Computed values

Calculations on the etch step (*O)SiF3 + MeOH(g) → *OH + SiF3(OCH3)(g) (MeOH breaking the last Si-O back bond; once the site has reacted with 2 HF) on SiO2 (amorphous, OH surface density 4.1/nm²) (surface Si with pre-reaction bonds to F of 1.56, 1.57 and 1.57 Å and to O of 1.60 Å, of which the 1.60 Å one breaks, lateral cell area 1.45 nm²) with r2SCAN+rVV10 (remark: one patch of a glass that a learned potential made; one site of one small amorphous model; the surface is metastable, as it has a lower form) yield a highest occupied level of the slab (before the step, relative to vacuum) of -8.19 eV, a lowest unoccupied level of the slab (before the step, relative to vacuum) of -1.76 eV, a highest occupied level of the slab (after the step, with any gaseous product gone, relative to vacuum) of -7.67 eV and a lowest unoccupied level of the slab (after the step, with any gaseous product gone, relative to vacuum) of -1.59 eV.
Calculations on an inhibitor layer of acetic acid (bound by AcOH + H* → C2H3O2* + H2) on Si(100)-(2×1):H with one H per dimer atom (1.18 nm² supercell, coverage of 0.8 molecules/nm²) with r2SCAN+rVV10 (remark: this layer may not form) yield a highest occupied level of the slab (relative to vacuum) of -4.79 eV and a lowest unoccupied level of the slab (relative to vacuum) of -3.14 eV.